We ran PBEsol on HfPd₄In₃ (space group I4/mmm) and found that its cell volume per atom is 17.2 Å^3/atom.
When CoRu₃Ni₃ (space group Imm2) is calculated with PET-OMat-S (machine-learned potential), the cell volume per atom is 12.2 Å^3/atom.